First-principles data

| compound | symmetry | case | theory | remark | result | experiment |
|---|---|---|---|---|---|---|
| Sr2CdI6 | C2/m, No. 12 | lattice parameters set to Sr2MgI6 values | rVV10 | without LO-TO splitting | maximum zone-center phonon frequency (no LO-TO splitting) 149 cm^-1 | - |
| weberite-type La3TaO7 | - | +1% strain along [100], no Poisson relaxation | evGW0@r2SCAN | - | calculated direct band gap 5.757 eV | unstrained La3TaO7 (orthorhombic weberite, Cmcm): band gap 4.6 eV |
| Al2B4N5Sb | R3, No. 146 | - | PBEsol | - | hole effective mass (harmonic mean over directions) 1.231 m0; VRH shear modulus G 93.91 GPa; Hill-averaged Young's modulus 238.6 GPa; C11 420.1 GPa; C12 128.9 GPa | - |
| NbPdSi | I4mm, No. 107 | - | RPA@r2SCAN | - | enthalpy of formation -0.4 eV atom⁻¹ | - |